DFT results

| crystal | symmetry | method | refractive index for 589 nm light polarised normal to the c axis | c-axis refractive index at 589 nm |
|---|---|---|---|---|
| trigonal Cl6 K1 Sc1 Zn1 | P-31c | r2SCAN+rVV10 shifted to the HSE06 gap | 1.77 | 1.74 |